Computed values

Within r2SCAN+rVV10, a neutral Mn monovacancy in MnMg$_2$F$_6$ [P$\bar{3}$1m] (Mn-rich) is found to have an E$_f$ of 5.9 eV.
Within DFT (r2SCAN), a neutral Sn monovacancy in SnKO$_2$ [P$\bar{1}$] (Sn-rich) is found to have an E$_f$ of 4.5 eV.